Calculated properties

r²SCAN run on AlZnZr2 in I4/mmm finished: nearest neighbours (Zr–Al) = 2.95 Å, nearest neighbours (Zr–Zn) = 2.95 Å
r²SCAN run on Ni2La3As2N3 in I4/mmm finished: nearest neighbours (As–N) = 1.89 Å, nearest neighbours (Ni–As) = 2.30 Å, nearest neighbours (La–N) = 2.41 Å
r2SCAN+rVV10 run on C2H12ClNNa2O8P2 in P21/m finished: nearest neighbours (O–H) = 0.97 Å, nearest neighbours (N–H) = 1.04 Å, nearest neighbours (C–H) = 1.09 Å, nearest neighbours (C–N) = 1.50 Å, nearest neighbours (P–O) = 1.50 Å, nearest neighbours (H–Cl) = 2.13 Å
r²SCAN run on SnGaPd4Mg2 in R-3m finished: nearest neighbours (Pd–Ga) = 2.61 Å, nearest neighbours (Mg–Pd) = 2.66 Å, nearest neighbours (Pd–Sn) = 2.78 Å
r²SCAN run on CuAu5 in Cmmm finished: nearest neighbours (Au–Au) = 2.82 Å, nearest neighbours (Cu–Au) = 2.83 Å
r²SCAN run on MgCaS2 in R-3m finished: nearest neighbours (Mg–S) = 2.65 Å, nearest neighbours (Ca–S) = 2.80 Å
r²SCAN run on Pa2BiTlO8 in I-4 finished: nearest neighbours (Tl–O) = 2.20 Å, nearest neighbours (Pa–O) = 2.21 Å, nearest neighbours (Bi–O) = 2.36 Å
r²SCAN run on InRhHf4 in P4/mmm finished: nearest neighbours (Hf–Rh) = 2.82 Å, nearest neighbours (Hf–Hf) = 3.07 Å, nearest neighbours (Hf–In) = 3.12 Å
r2SCAN+U run on UMgCsF6 in Imma finished: nearest neighbours (Mg–F) = 1.98 Å, nearest neighbours (U–F) = 2.35 Å, nearest neighbours (Cs–F) = 3.04 Å
r2SCAN+U run on CrGdSeO6 in P-31c finished: nearest neighbours (Se–O) = 1.80 Å, nearest neighbours (Cr–O) = 1.97 Å, nearest neighbours (Gd–O) = 2.33 Å
r²SCAN run on In11Ba in I41/amd finished: nearest neighbours (In–In) = 3.00 Å, nearest neighbours (Ba–In) = 3.90 Å
r²SCAN run on Cu2KH3 in Cmcm finished: nearest neighbours (Cu–H) = 1.66 Å, nearest neighbours (K–H) = 3.05 Å